- low-density amorphous InGaZnO4 (5.53 g/cm³), In atom (neighbours O at 2.13, 2.16, 2.18, 2.20, 2.24 and 2.42 Å; nearest metal Zn at 3.27 Å; 3.95 Å from the defect) at an O vacancy holding one H (charge 0; as H on metal; the missing O was bonded to 2 In and 1 Ga; nearest metals Ga at 1.7 Å, In at 2.6 Å, Ga at 2.9 Å, Zn at 3.2 Å and Ga at 3.5 Å): HSE06 on r2SCAN geometries (remark: not checked against measurements; a learned potential made the glass; it may ionize in a larger cell; this method's Ga and In couplings were 30 to 70% too small in two measured radicals; the isotropic part lacks core polarization; this form is never the stable one in HSE06) ¹¹⁵In Fermi contact hyperfine coupling 157 MHz, ¹¹⁵In hyperfine interaction along the principal axis of weakest coupling 155 MHz, principal value of A(¹¹⁵In) with the second-largest magnitude 155 MHz, strongest principal hyperfine coupling to the indium-115 nucleus 162 MHz